Simulation summary

Formula & Symmetry & Functional & Remark & E$_{form}$ [eV atom⁻¹] \\
\hline
In$_5$NP$_3$As & Cm & PET-OMAD-S+D3(BJ) (machine-learned potential) & - & -0.1 \\
La$_2$Pd$_2$Sn & P4/mbm & r2SCAN meta-GGA & - & -1.0 \\
Zr2TiMoZn2 & Cmmm & SevenNet-0 (machine-learned potential) & - & -0.3 \\
Cr2Ta2C3 & C2/m & DFT (PBEsol) & - & -0.5 \\
Ca$_3$Ni$_7$SiGe & R3m & r2SCAN meta-GGA & - & -0.3 \\
MgCuP & P6$_3$mc & PET-MAD-S 1.6 (machine-learned potential) & - & -0.5 \\
TaWSi$_4$ & P4/mmm & r2SCAN meta-GGA & - & -0.3 \\
CdGeO$_3$ & C2/c & DFT-LDA & doubtful: it includes the strain energy of another functional's geometry & -1.7 \\
CaLa$_2$RhS$_6$ & R-3 & DFT (PBEsol) & - & -1.5 \\
Hf$_5$NbB$_4$ & P4/m & SCAN & doubtful: it includes the strain energy of another functional's geometry & -0.5 \\
Ca$_2$NbN$_3$ & C2/c & HSE06 hybrid DFT & - & -1.3 \\
AcOCl & P4/nmm & r2SCAN meta-GGA & - & -3.5 \\